Simulation summary

Compound & Space group & Functional & Remark & E$_{form}$ [eV atom⁻¹] \\
\hline
Sc$_{2}$VZn & P4/mmm & optB86b-vdW & not the ground state; doubtful: it includes the strain energy of another functional's geometry & -0.01 \\
Pb$_{3}$ZnSTe$_{3}$ & R3m & DFT-HSE06 & - & -0.42 \\
CuAg & P$\bar{6}$m2 & DFT-PBEsol & - & 0.14 \\
LuCu$_{4}$In & F$\bar{4}$3m & SevenNet-0 (machine-learned potential) & - & -0.28 \\